Simulation summary

- V_Se with an added F in the near-interface region of amorphous HfO2 on a WSe2 monolayer, 1.6 Å into the monolayer WSe2 from interface 1: r²SCAN+rVV10 (remark: one site in one model; one charge is only metastable; includes a wider rearrangement of the stack; its depth differs with its charge; the same calculation in HSE06 missed its lab check) trap level Et(-2/-3) measured from EV of the WSe2 monolayer 1.54 eV